InSb2S4F (C2/m) was studied in r2SCAN+rVV10, where its calculated lowest direct bandgap equals 1.50 eV and its calculated SOC-corrected band gap equals 1.41 eV.

Within r2SCAN, Sn7Cu4Ca3 (C2/m) is found to have a ΔHf of -0.30 eV/atom.